DFT results

rhombohedral MoAg2LiO3F3 (R3) was studied in optB88-vdW (remark: doubtful: it includes the strain energy of another functional's geometry), where its formation energy equals -2.00 eV/atom.

Within DFT-PBEsol, monoclinic Ga2Al2STe5 (Cm) is found to have a formation energy of -0.39 eV/atom.

Within SevenNet-0 (machine-learned potential), monoclinic LiAs3O8 (C2/m) is found to have a formation energy of -1.26 eV/atom.

monoclinic NiPd5Ge4 (Pm) was studied in SevenNet-l3i5 (machine-learned potential), where its formation energy equals -0.43 eV/atom.

Within DFT-r2SCAN, tetragonal ZnPb2SeTe2 (I4/mmm) is found to have a formation energy of -0.40 eV/atom.

Within DFT-PBEsol, triclinic FeGa2Ag3SeS5 (P1) is found to have a formation energy of -0.38 eV/atom.

cubic Fe7Co (Fm-3m) was studied in optB86b-vdW (remark: doubtful: it includes the strain energy of another functional's geometry), where its formation energy equals 0.17 eV/atom.

Within DFT-r2SCAN, rhombohedral Sn4Si3 (R3m) is found to have a formation energy of 0.17 eV/atom.